[r2SCAN+rVV10] V_O near the Al2SiO5/GaN(0001) interface, 1.1 Å into the amorphous Al2SiO5 from interface 2, the N face, (000-1), of GaN against Al2SiO5, total charge 0, reaction: among the atoms of the O vacancy + H2, a step that breaks Al-Si and H-H and forms Al-H, Al-H, Al-H, O-Si and Si-H (remark: one path at one site in one model; a more direct path may be much lower; not checked against measurements): transition-state energy, ETS, with the bare neutral site and H2 in the gas phase as the energy zero = 1.86 eV
[r²SCAN] O vacancy near the o-Hf0.5Zr0.5O2(100)/a-Al2O3 interface, 5.9 Å into the orthorhombic Hf0.5Zr0.5O2 from interface 1, total charge 0, reaction: among the atoms of the O vacancy + H2, a step that breaks Zr-H and Hf-H and forms Hf-H (remark: one path at one site in one model; a more direct path may be much lower; a doubtful saddle; no saddle lies above both ends; not checked against measurements): transition-state energy, ETS, with the bare neutral site and H2 in the gas phase as the energy zero = -0.34 eV